| Formula | Space group | Theory | Shear modulus [GPa] | Young's modulus [GPa] |
|---|---|---|---|---|
| cubic GaMn8Ni6Sb8Zn | F-43m, no. 216 | r2SCAN | 48 | 124 |
| tetragonal C5Co2CuTi5 | P4/mmm, no. 123 | r2SCAN | 148 | 363 |
| trigonal C3TiZr2 | P-3m1, no. 164 | r2SCAN | 172 | 416 |
| Cs12Ba6MnMo11O48 | P1 | r2SCAN+U | 15 | 40 |
| orthorhombic CoFeMn4N4 | Cmmm, no. 65 | r2SCAN | 103 | 251 |
| rhombohedral BC3N | R3m, no. 160 | r2SCAN | 105 | 252 |
| tetragonal OTeZr | P4/nmm, no. 129 | r2SCAN+rVV10 | 38 | 92 |
| monoclinic Al6Ge3Mn4Ni5O24 | C2/m, no. 12 | r2SCAN | 82 | 217 |